First-principles data

PBE predicts that InSSeTl (P4/mmm, no. 123) (biaxially strained by +1.2% in the (100) plane) has a c of 5.919 Å, a crystal density of 6.914 g/cc, a mean nearest-neighbour (NN) spacing of 2.955 Å, a shortest Se–X distance (X in the first shell) of 2.955 Å, a distance from selenium to the furthest atom in its first coordination sphere of 2.959 Å and an ε<sub>zz</sub> (z normal to the (100) plane) of -1.260 %.

PBEsol predicts that P<sub>6</sub>Ta<sub>5</sub> (P6<sub>3</sub>/mcm, no. 193) (biaxially strained by +1.5% in the (10-10) plane) has a c of 11.78 Å, a crystal density of 9.891 g/cc, a mean nearest-neighbour (NN) spacing of 2.493 Å, a shortest Ta–X distance (X in the first shell) of 2.491 Å, a distance from tantalum to the furthest atom in its first coordination sphere of 2.590 Å and an ε<sub>zz</sub> (z normal to the (10-10) plane) of -0.986 %.

PBE gives ZrTaN2 (P-6m2) (-2.25% uniaxial strain along [11-20]) a c of 5.609 Å, a crystal density of 11.12 g/cc, a mean nearest-neighbour (NN) spacing of 2.217 Å, a shortest Zr–X distance (X in the first shell) of 2.285 Å, a distance from zirconium to the furthest atom in its first coordination sphere of 2.302 Å and a ⟨ε<sub>⊥</sub>⟩ of 0.534 %.

PBEsol gives Mg<sub>2</sub>O<sub>8</sub>Pt<sub>3</sub> (R-3m, no. 166) (biaxially strained by +3% in the (10-10) plane) a c of 14.95 Å, a crystal density of 8.005 g/cc, a mean nearest-neighbour (NN) spacing of 2.042 Å, a shortest O–X distance (X in the first shell) of 2.000 Å, a distance from oxygen to the furthest atom in its first coordination sphere of 2.265 Å and an ε<sub>zz</sub> (z normal to the (10-10) plane) of -2.167 %.

PBEsol predicts that InPdSn<sub>2</sub> (P-3m1, no. 164) (biaxially strained by -2.4% in the (10-10) plane) has a c of 5.292 Å, a crystal density of 8.245 g/cc, a mean nearest-neighbour (NN) spacing of 2.710 Å, a shortest Pd–X distance (X in the first shell) of 2.646 Å, a distance from palladium to the furthest atom in its first coordination sphere of 2.805 Å and an ε<sub>zz</sub> (z normal to the (10-10) plane) of 3.140 %.

PBE gives CaF<sub>6</sub>Pd (R-3, no. 148) a c of 14.63 Å, a crystal density of 3.425 g/cc and a mean nearest-neighbour (NN) spacing of 1.986 Å. When it is measured, a = 5.19, c = 14.59 Å (LiSbF6 type) and the density is 3.8 g/cm³ (LiSbF6 type, direct density measurement).

PBE predicts that Pb4SeTe3 (R-3m) (-1.5% uniaxial strain along [11-20]) has a c of 45.11 Å, a crystal density of 7.948 g/cc, a mean nearest-neighbour (NN) spacing of 3.209 Å, a shortest Pb–X distance (X in the first shell) of 3.125 Å, a distance from lead to the furthest atom in its first coordination sphere of 3.272 Å and a ⟨ε<sub>⊥</sub>⟩ of 0.473 %.

PBEsol predicts that BaSrTi2O6 (P4/mmm) (-1.2% biaxial strain in the (100) plane) has a c of 7.771 Å, a crystal density of 5.774 g/cc, a mean nearest-neighbour (NN) spacing of 2.105 Å, a shortest Ti–X distance (X in the first shell) of 1.911 Å, a distance from titanium to the furthest atom in its first coordination sphere of 1.984 Å and an ε<sub>zz</sub> (z normal to the (100) plane) of 0.812 %.

PBEsol gives Fe5CoPtNi (P4/mmm) (+0.8% uniaxial strain along [010]) a c of 7.238 Å, a crystal density of 10.48 g/cc, a mean nearest-neighbour (NN) spacing of 2.480 Å, a shortest Pt–X distance (X in the first shell) of 2.545 Å, a distance from platinum to the furthest atom in its first coordination sphere of 2.645 Å and a ⟨ε<sub>⊥</sub>⟩ of -0.363 %.

PBEsol gives AsCuTe<sub>2</sub> (P-4m2, no. 115) (remark: doubtful) a c of 5.158 Å.

PBEsol predicts that AuBiSe<sub>2</sub> (P3m1, no. 156) (at a pressure of 8 GPa) (remark: doubtful) has a c of 7.424 Å.

PBE predicts that NbO<sub>4</sub>Ti (I-4m2, no. 119) (uniaxial [100] strain of -0.75%) has a c of 9.804 Å, a crystal density of 4.511 g/cc, a mean nearest-neighbour (NN) spacing of 2.002 Å, a shortest Nb–X distance (X in the first shell) of 1.996 Å, a distance from niobium to the furthest atom in its first coordination sphere of 2.045 Å and a ⟨ε<sub>⊥</sub>⟩ of 0.379 %.